Calculated properties

compound & symmetry & system & theory & CBM depth below vacuum [eV] \\
\hline
(0 0 1) lanthanum yttrium sulfide surface & P2$_{1}$/m & outermost layer S, subsurface Y, from the bulk band edges & HSE06 & 4.0 \\